Crystal	Symmetry	System	Functional	Result
Pt3O4 (platinum(II,IV) oxide)	Pm-3n	point defect O_{i}	r2SCAN meta-GGA	binding energy (BE) of one additional O atom -2.66 eV; volume change on inserting one O atom 8.3 Å³; change in total magnetic moment of the cell on adding one O atom 0.00 Bohr magnetons
Na2MgI4	Pnma	-	r2SCAN meta-GGA	magnetization M 0.0 μ_B/atom